{"formula": "trigonal LiLuTe2", "sg": "#164", "xc": "rMS-RPBEl", "calculated bandgap [eV]": 1.2}
{"formula": "monoclinic ScAsSe3", "sg": "#11", "xc": "WC", "calculated bandgap [eV]": 0.8}
{"formula": "MnCuN", "sg": "P4/nmm", "case": "at 12 GPa", "xc": "HSE06 hybrid DFT", "remark": "doubtful: it relaxed to a cell whose proportions differ from the given one's by over 8%", "calculated bandgap [eV]": 0.0}
{"formula": "cubic K2NaIrH6", "sg": "#225", "case": "-1.6% biaxial strain in the (110) plane", "xc": "r2SCAN meta-GGA", "calculated bandgap [eV]": 3.0}
{"formula": "tetragonal MgCuAs", "sg": "#129", "xc": "HSE06 hybrid DFT", "calculated bandgap [eV]": 0.2}
{"formula": "orthorhombic-II zirconia", "xc": "HSE06 hybrid DFT", "calculated bandgap [eV]": 4.5, "expt.": "ZrO2 (phase not stated): band gap 5.68 eV"}
{"formula": "B3 beryllium selenide", "xc": "HSE06 hybrid DFT", "calculated bandgap [eV]": 3.5, "expt.": "band gap 4.2 eV"}
{"formula": "trigonal HfSnSSe3", "sg": "#156", "case": "at 1.5 GPa", "xc": "HSE06 hybrid DFT", "calculated bandgap [eV]": 1.2}
{"formula": "rhombohedral SnPS3", "sg": "#148", "case": "-3% uniaxial strain along [11-20]", "xc": "GW (G₀W₀@PBE)", "remark": "doubtful: the cells may differ in a second way, such as a distortion that only some of them made, so their differences needn't come from the stated change", "calculated bandgap [eV]": 2.0}
{"formula": "orthorhombic ordered Ta0.4Nb0.6", "sg": "#69", "xc": "HSEsol", "calculated bandgap [eV]": 0.0}
{"formula": "orthorhombic ordered Sn0.25Si0.75", "sg": "#25", "xc": "LDA+SOC", "calculated bandgap [eV]": 0.0}
{"formula": "tetragonal Rb2AlH5", "sg": "#123", "case": "on the lattice of Cs2AlH5", "xc": "DFT (PBEsol)", "calculated bandgap [eV]": 2.0}